With HSE12+SOC, we obtain for Ta₃NbAl₄ (No. 6) a density of electronic states g(E) within roughly 0.2 eV on either side of the Fermi level of 0.302 states/eV per atom.
With PBEsol, we obtain for Sn₂S₂SeTe (No. 156) a density of electronic states g(E) within roughly 0.2 eV on either side of the Fermi level of 0.289 states/eV per atom.
With r2SCAN, we obtain for YAg (No. 63) a density of electronic states g(E) within roughly 0.2 eV on either side of the Fermi level of 0.834 states/eV per atom, a mean carrier speed at the Fermi energy of 3.328 10⁵ m/s, a directionally averaged bare plasma frequency of 3.656 eV and a directionally averaged resistivity–mean free path product of 14.48 10⁻¹⁶ Ω m².
With PBEsol, we obtain for HfCuAl₅ (No. 123) a density of electronic states g(E) within roughly 0.2 eV on either side of the Fermi level of 0.441 states/eV per atom.